Simulation summary

compound & symmetry & case & functional & remark & result \\
\hline
the gas-phase dissociative electron attachment e⁻ + Mg(vinyl)Cl → Mg(vinyl)⁻ + Cl & - & - & r2SCAN-D4//ωB97X-D3(BJ) & not checked against measurements & thermodynamic threshold energy at 0 K 3.96 eV \\
BN & F-43m & F on N's site & HSE06 & - & d$_{min}$(F–B), q = +2 1.76 Å; magnitude of the F displacement from its lattice site for defect charge +2 0.04 Å; d$_{min}$(F–B), q = +1 1.63 Å; magnitude of the F displacement from its lattice site for defect charge +1 0.19 Å; d$_{min}$(F–B), q = 0 1.53 Å; magnitude of the F displacement from its lattice site for defect charge 0 0.30 Å \\